Calculated properties

crystal  symmetry  system  functional  result
TcI3  Pmmn  (001) surface  r²SCAN+rVV10  surface energy 0.16 J/m²
HgBe3F6  R3m  -  HSE06  theoretical band gap 4.32 eV
Ag3Cu3P2S8  P1  -  r²SCAN  volume 19.2 Å³ per atom
Al4Cu2Si3As8Te  #1  temperature: 300  Boltzmann equation in PET-MAD, on a structure that the potential relaxed and DFT didn't  share of the lattice thermal conductivity that is tunnelling between modes at 300 K by the Boltzmann equation in a learned potential 0.99 %; share of the heat-carrying phonons' scattering that is by four-phonon collisions at 300 K by the Boltzmann equation in a learned potential 9.1 %; free path beyond which half of the heat is carried at 300 K by the Boltzmann equation in a learned potential 275.1 nm; lattice thermal conductivity along a at 300 K by the Boltzmann equation in a learned potential 12.32 W/(m K); lattice thermal conductivity along b at 300 K by the Boltzmann equation in a learned potential 15.17 W/(m K); lattice thermal conductivity along c at 300 K by the Boltzmann equation in a learned potential 14.13 W/(m K)
GeAs2Te2Se2  #166  -  r²SCAN+D4  volume 25.3 Å³ per atom
bismuth tetroxide (BiO2)  #15  -  r²SCAN+rVV10  energy of formation -1.18 eV per atom
SnAl2Ga3KP6  #160  -  HSE06  volume 22.5 Å³ per atom
Sn6SiO8  P63mc  (21-30) surface  r²SCAN  surface energy 0.35 J/m²